HSE06 predicts that triclinic C16H12Br2F2S2 (#2) has a theoretical band gap of 3.96 eV.

r²SCAN+U gives rhombohedral V2Li3Na3F12 (#167) an electrons per atom (filled shells, V 3d) of 2.9, a band centre from the valence band top (filled shells, V 3d) of -2.41 eV, an electrons per atom (filled shells, F 2p) of 5.7 and a band centre from the valence band top (filled shells, F 2p) of -4.71 eV.

r²SCAN+U predicts that monoclinic IrMnCa2O6 (#11) has a magnetisation of 0.20 T.

HSE06 gives tetragonal PdLa5Se8 (#82) a sizes of the largest moments within atomic spheres (Pd) of 0.64 μB.